[r2SCAN+SOC] LiTlHgTe2 (C2/m), (110) surface, 8.6 Å film (remark: doubtful: it includes the strain energy of another functional's geometry): surface energy per unit area = 0.25 J/m²
[HSE06] Ca2Ir2In (P4/mbm), (100) surface, 6.9 Å film (remark: doubtful: it includes the strain energy of another functional's geometry): surface energy per unit area = 1.12 J/m²
[SevenNet-0 (machine-learned potential)] NbNi2 intermetallic (P63/mmc, no. 194), (10-10) face, film thickness 8.2 Å: surface energy per unit area = 1.78 J/m²
[r2SCAN+rVV10] LaPtSbO6 (P312), (11-20) surface, 7.9 Å film (remark: doubtful: it includes the strain energy of another functional's geometry): surface energy per unit area = 1.79 J/m²
[optB88-vdW] calcium silver phosphide (CaAg4P2) (P42/mnm, no. 136), (001) face, film thickness 8.2 Å (remark: doubtful: it includes the strain energy of another functional's geometry): surface energy per unit area = 0.94 J/m²
[r2SCAN] Zr2N2O (I4/mmm), (100) surface, 12.0 Å film: surface energy per unit area = 1.13 J/m²
[PET-OMAD-S (machine-learned potential)] Na3BrI2(110) (I4/mmm, no. 139), film thickness 6.3 Å: surface energy per unit area = 0.10 J/m²
[HISS] lanthanum ruthenium iron phosphide (LaRuFeP2) (I-4m2, no. 119), (100) face, film thickness 5.9 Å (remark: doubtful: it includes the strain energy of another functional's geometry): surface energy per unit area = 1.89 J/m²
[r2SCAN] WSi2C3(100) (Imm2, no. 44), film thickness 9.1 Å: surface energy per unit area = 1.94 J/m²
[PBEsol] palladium cobalt germanide (PdCo2Ge2) (P4/mbm, no. 127), (101) face, film thickness 8.8 Å: surface energy per unit area = 1.82 J/m²
[SOGGA] UCo intermetallic (I213, no. 199), (110) face, film thickness 13.2 Å (remark: doubtful: it includes the strain energy of another functional's geometry): surface energy per unit area = 2.45 J/m²
[r2SCAN] beryllium cadmium oxide (BeCdO2) (I-42d, no. 122), (110) face, film thickness 8.2 Å: surface energy per unit area = 1.08 J/m²
[r2SCAN] Al2SiSe(110) (I-42d, no. 122), film thickness 6.0 Å: surface energy per unit area = 0.84 J/m²
[r2SCAN] Zr3C2N (P-3m1), (10-10) surface, 11.4 Å film: surface energy per unit area = 3.80 J/m²
[MS-PBEl] lithium zinc silicide (Li2ZnSi) (P63/mmc, no. 194), (0001) face, film thickness 16.3 Å (remark: doubtful: it includes the strain energy of another functional's geometry): surface energy per unit area = 0.38 J/m²
[HSE06] manganese gold carbide (Mn2AuC) (R-3m, no. 166), (11-20) face, film thickness 4.3 Å (remark: doubtful: it includes the strain energy of another functional's geometry): surface energy per unit area = 1.53 J/m²
[PET-OMat-S (machine-learned potential)] V2Mo3Cr4 intermetallic (P-3m1, no. 164), (10-10) face, film thickness 7.3 Å: surface energy per unit area = 3.10 J/m²
[HSEsol] LiMgBN2 (I-4m2), (100) surface, 3.8 Å film (remark: doubtful: it includes the strain energy of another functional's geometry): surface energy per unit area = 0.72 J/m²
[EAM (force field)] Heusler TiPd2Al (Fm-3m), (110) surface, 15.3 Å film: surface energy per unit area = 1.31 J/m²
[r2SCAN+rVV10] lanthanum nickel aluminum germanide (La2NiAl4Ge2) (I4/mmm, no. 139), (100) face, film thickness 4.2 Å: surface energy per unit area = 1.32 J/m²
[r2SCAN+rVV10] BaScAgS2Se(110) (Cmcm, no. 63), film thickness 11.5 Å: surface energy per unit area = 0.62 J/m²
[LDA] ZnSi2O5(001) (Cmcm, no. 63), film thickness 14.6 Å (remark: doubtful: it includes the strain energy of another functional's geometry): surface energy per unit area = 1.15 J/m²
[PBEsol] CaBiS2Br (C2/m), (010) surface, 4.0 Å film: surface energy per unit area = 0.33 J/m²
[EAM (force field)] Pt2Pd5 intermetallic (C2/m, no. 12), (001) face, film thickness 12.2 Å: surface energy per unit area = 1.79 J/m²